With GGA-PBEsol, we obtain for AgHg2TlSe2S2 in Cm a bulk elastic modulus of 47 GPa. With PET-OMAD-S (machine-learned potential), we obtain for monoclinic Y$_{3}$Zr$_{2}$TiN$_{6}$ (yttrium zirconium titanium nitride) in C2/m, no. 12 a bulk elastic modulus of 202 GPa.